{"compound": "adsorbate-free Pt (111) facet", "system": "surface Pt atom (bonded to 9 Pt, and to F of the adsorbate; 0.1 Å above the adsorbate-free surface's top heavy atom; one of 2 alike) beside reacted F2 (split into 2 × F (on Pt)), 0.94 nm⁻² coverage", "method": "PBEsol ΔSCF on r2SCAN+rVV10 geometries", "remark": "its lab check passed, but had no case like this; other products may be lower", "binding energy of the Pt 4f7/2 photoemission line (zero at the Fermi level, calibrated using one measured line) [eV]": 71.44, "Pt 4f7/2 CLS relative to the substrate component [eV]": 0.38}
{"compound": "bare GaN(10-10)", "system": "Pt atom (in C8H13Pt; bonded to 4 C, and to N and Ga of the surface) of reacted Pt(MeCp)Me3 (split into C8H13Pt (on Ga and N) and CH3 (on Ga)), coverage 1.01 per nm²", "method": "r2SCAN ΔSCF on r2SCAN+rVV10 geometries", "remark": "its lab check passed, but had no case like this; its calibration, in a metal, may not carry over; other products may be lower; less sure for a transition metal in a compound", "Pt 4f7/2 core-level binding energy (CLBE, from the surface's pre-adsorption vacuum level, aligned to one measured peak) [eV]": 78.01}